Calculated properties

Within PET-OMAD-S (machine-learned potential), SnHgAg$_2$SSe$_3$ (space group Cm) is found to have an enthalpy of formation of -0.21 eV/atom. Ru$_2$BaO$_6$ (space group P$\bar{3}$1m) was studied in r2SCAN, where its enthalpy of formation equals -1.59 eV/atom. Rb2LiRhBr6 (space group P-3m1) was studied in PBEsol, where its enthalpy of formation equals -1.35 eV/atom. Within HSE06, Cu$_2$ZnCoMg$_2$ (space group C2/m) is found to have an enthalpy of formation of 0.06 eV/atom. Within HSE06, SnAu$_4$Zn$_3$ (space group Im$\bar{3}$m) (remark: doubtful: it includes the strain energy of another functional's geometry) is found to have an enthalpy of formation of -0.10 eV/atom. KSi (potassium monosilicide) (space group P3m1) was studied in r2SCAN+D3(BJ), where its enthalpy of formation equals 0.03 eV/atom. Within LDA, TiCo2In (space group Fm-3m) is found to have an enthalpy of formation of -0.34 eV/atom. Within PBEsol, Ba$_2$SbZnN (space group P4/mmm) is found to have an enthalpy of formation of -0.33 eV/atom. Within r2SCAN, Rb$_2$SnGeSbBi (space group Cm) is found to have an enthalpy of formation of -0.32 eV/atom. Within HSE06, Al2Ga3N3O3 (space group Pmm2) is found to have an enthalpy of formation of -1.51 eV/atom. Within PBEsol, Ca$_6$PdSb$_2$Au$_3$ (space group Immm) is found to have an enthalpy of formation of -0.83 eV/atom. Pd3NiSi2 (space group P-4m2) was studied in HSE06, where its enthalpy of formation equals -0.62 eV/atom. Pd$_2$HfMg (space group P4/mmm) was studied in r2SCAN, where its enthalpy of formation equals -0.71 eV/atom. Zr3C2Si (space group P63/mmc) was studied in WC, where its enthalpy of formation equals -0.91 eV/atom. LaYAuPd (space group F-43m) was studied in OFR2, where its enthalpy of formation equals -0.78 eV/atom. Within LDA, InBiSbTe (space group P-1) (remark: doubtful: it includes the strain energy of another functional's geometry) is found to have an enthalpy of formation of -0.12 eV/atom. Al$_3$GaInP$_5$ (space group R3m) was studied in LDA, where its enthalpy of formation equals -0.49 eV/atom. SnTiZr (space group P4/nmm) was studied in vdW-DF3-opt2 (remark: doubtful: it includes the strain energy of another functional's geometry), where its enthalpy of formation equals -0.47 eV/atom. Within LDA, HfCa$_6$Se$_2$S$_6$ (space group Fm$\bar{3}$m) is found to have an enthalpy of formation of -2.14 eV/atom. Within PBEsol, Ag2CuAl (space group P4mm) is found to have an enthalpy of formation of -0.09 eV/atom. Within PBEsol, AlHf$_2$TaB$_8$ (space group P6/mmm) is found to have an enthalpy of formation of -0.71 eV/atom. GeSi5 (space group Imm2) was studied in PBEsol, where its enthalpy of formation equals 0.00 eV/atom. AlAuSe$_2$ (space group P4$_2$/m) was studied in r2SCAN, where its enthalpy of formation equals -0.65 eV/atom. NbLi$_3$S$_4$ (space group P$\bar{4}$3m) was studied in vdW-DF, where its enthalpy of formation equals -1.44 eV/atom. Within LDA, Ag4SiGeSe5S (space group Cm) (remark: doubtful: it includes the strain energy of another functional's geometry) is found to have an enthalpy of formation of -0.12 eV/atom. Sr$_2$LiNTe (space group P4/mmm) was studied in PET-OMAD-S (machine-learned potential), where its enthalpy of formation equals -1.06 eV/atom. ordered In$_{0.5}$Al$_{0.25}$Ga$_{0.25}$Te (space group I$\bar{4}$2m, tetragonal) was studied in r2SCAN+SOC, where its enthalpy of formation equals -0.41 eV/atom. Cs$_2$Ca$_2$SbBi (space group P4mm) was studied in HSE06, where its enthalpy of formation equals -0.89 eV/atom. Within r2SCAN, Ba$_2$HFCl$_2$ (space group P$\bar{4}$m2) is found to have an enthalpy of formation of -2.75 eV/atom. Sr3CaTa2O9 (space group P-3m1) was studied in MACE-MPA-0+D3(BJ) (machine-learned potential), where its enthalpy of formation equals -3.25 eV/atom. NiAuAl2 (space group P3m1) was studied in optB88-vdW, where its enthalpy of formation equals -0.16 eV/atom. InPdCa$_2$ (space group P4/mmm) was studied in r2SCAN-L, where its enthalpy of formation equals -0.57 eV/atom.